Computed values

Task: estimate the PBE+D3(BJ) result for Sc substituting for W in WMoS2Se2 [P-6m2] (1 in 4).
Answer: lattice constant a 3.269 Å, lattice constant c 12.26 Å, mean distance from the doped site to its 6 nearest neighbours 2.499 Å and change in volume per atom 1.992 %

Q: What does DFT (LDA) give for Ti7Hf2 [Amm2]?
A: The density of states within about 0.2 eV of the Fermi level is 0.939 states/eV per atom.

Task: estimate the DFT (PBE) result for ordered Ge1.5SnSi0.5N4 [Pm] (remark: doubtful: the cell and its end members may not have kept one structure).
Answer: energy of mixing from Ge3Si3N8 and Ge3Sn3N8 in the P-6 structure 52.70 meV/atom

Task: estimate the PBE+D3(BJ) result for a 2D sheet of IrTaTe4 [Pmn2_1] (1 layer) (remark: doubtful).
Answer: work function 4.35 eV